Calculated properties

Mo$_6$GaSb in Pm$\bar{3}$, cubic, neutral Mo-on-Ga antisite defect, 32-atom cell, from the pure elements; PW91 (remark: doubtful: it includes the strain energy of another functional's geometry); defect formation energy: 1.49 eV
rock-salt LaSb in Fm-3m, neutral Sb vacancy, 32-atom cell, Sb-rich; PBEsol (remark: doubtful: it includes the strain energy of another functional's geometry); defect formation energy: 3.14 eV
ScGe$_2$SbTe$_5$ in P3m1, trigonal, neutral Ge-on-Te antisite defect (next to 6 Ge), 36-atom cell, from the pure elements; SevenNet-l3i5 (machine-learned potential) (remark: doubtful: it includes the strain energy of another functional's geometry); defect formation energy: 1.00 eV
ordered In$_{0.5}$Al$_{0.5}$Sb in P3m1, trigonal, neutral In-on-Sb antisite defect (next to 3 Al and 1 In), 36-atom cell, from the pure elements; PET-OMat-S (machine-learned potential); defect formation energy: 1.58 eV